According to r²SCAN, Ag(BF4)F [C2/c] has a G-modulus of 7.6 GPa, a Young's modulus E of 20.9 GPa, a lateral contraction ratio ν of 0.37, a mass density of 3.77 g cm⁻³, a bulk modulus of 20.7 GPa and a universal anisotropy of 7.9.
At the r²SCAN level, Sc2RuPt [Fm-3m] shows an ε2 at 3 eV excluding the intraband (Drude) term of 9.5 and an ε2 at 5 eV excluding the intraband (Drude) term of 13.
At the HSE level, Gd3B2N4 [Immm] shows a calculated bandgap of 0.00 eV.
According to r2SCAN+rVV10, Li3Cu2Br6 [R-3m] has a net magnetic moment μ of 0.09 μ_B/atom.